DFT results

## W2N (P-31m, #162), (0001) in-plane biaxial strain of -1%
PBE results
remark: doubtful
electronic DOS in a window of about ±0.2 eV centered on the Fermi energy: 0.587 states/eV per atom

## NiAl7 (Cmmm, #65)
rSCAN results
remark: doubtful: the k-mesh, or the interpolation on it, may be too coarse
electronic DOS in a window of about ±0.2 eV centered on the Fermi energy: 0.363 states/eV per atom